Crystal	Symmetry	System	Functional	Result
orthorhombic Pt3Zn3Sn2	Pmm2, #25	-	PBEsol	ΔHf -0.29 eV/atom
monoclinic Al2AsSb	P2, #3	tin atom occupying an aluminum lattice site (site 2 of 2), sublattice concentration 1/12	PBEsol	substitution energy E_sub 1.16 eV